Simulation summary

Q: What does DFT (PBEsol) give for Ti2VH7 (Cmcm)?
A: The net moment is 0.0 μB/atom.

Q: What does r²SCAN+rVV10 give for CuBi2O2I3 (P4/nmm)?
A: The density is 7.46 g/cm³, the energy above competing phases is 7 meV/atom and the cohesive energy is 3.27 eV/atom.